Computed values

GGA-PBEsol predicts that ordered Hf<sub>0.5</sub>Zr<sub>0.5</sub>O<sub>2</sub> (P-4m2, no. 115) (uniaxial strain ε = -0.8% along [110]) has a V/N of 10.9 Å³/atom.